DFT results

r2SCAN run on Hf2TiN3 (Immm) finished: net magnetization = 0.00 μB/atom
r2SCAN run on NaEuTiNbO6F (Imma) finished: net magnetization = 0.55 μB/atom
r2SCAN run on Ca3MnN3 (P63/m) finished: net magnetization = 0.00 μB/atom
r2SCAN run on WMnB (Pnma) finished: net magnetization = 0.64 μB/atom
r2SCAN run on PtCrHfO6 (P4_2nm, #102) finished: net magnetization = 0.22 μB/atom
r2SCAN+rVV10 run on C32H22CuN8O4S4 (P1, #1) finished: net magnetization = 0.01 μB/atom
r2SCAN+rVV10 run on Rb2LaUSe4 (P2/m, #10) finished: net magnetization = 0.00 μB/atom
r2SCAN run on Co4NiRh (P-1) finished: net magnetization = 1.51 μB/atom
r2SCAN+rVV10 run on NpI4 (C2/c, #15) finished: net magnetization = 0.00 μB/atom
r2SCAN run on hexagonal vanadium disilicide finished: net magnetization = 0.06 μB/atom
r2SCAN run on MnCoIrGe (F-43m, #216) finished: net magnetization = 1.25 μB/atom
r2SCAN+U run on Rb2AcPuO6 (Fm-3m, #225) finished: net magnetization = 0.00 μB/atom
r2SCAN run on Cr2Pt9Sb (P4/mmm, #123) finished: net magnetization = 0.55 μB/atom
r2SCAN+rVV10 run on LiBaCeS3 (Cmcm, #63) finished: net magnetization = 0.00 μB/atom
r2SCAN run on AcPtSnO6 (P-31c, #163) finished: net magnetization = 0.11 μB/atom
r2SCAN+U+rVV10 run on NaW2O2Br6 (Imm2) finished: net magnetization = 0.00 μB/atom